## Au1 H1 O1 [Aem2, #39], -1.6% isotropic strain within the (100) plane
r2SCAN+D3(BJ) results
average electron effective mass: 0.68 m₀